First-principles data

Calculations on non-crystalline N24Si76 (density 2.488 g/cm³) with r²SCAN+rVV10 (remark: a learned potential made the glass; this method failed its lab check; its conductivities tend to be low) yield a vibrational thermal conductivity at 100 K in the Allen–Feldman model of 0.436 W m-1 K-1, a vibrational thermal conductivity at 150 K in the Allen–Feldman model of 0.607 W m-1 K-1, a vibrational thermal conductivity at 200 K in the Allen–Feldman model of 0.712 W m-1 K-1, a vibrational thermal conductivity at 250 K in the Allen–Feldman model of 0.778 W m-1 K-1, a vibrational thermal conductivity at 400 K in the Allen–Feldman model of 0.870 W m-1 K-1 and a vibrational thermal conductivity at 500 K in the Allen–Feldman model of 0.896 W m-1 K-1.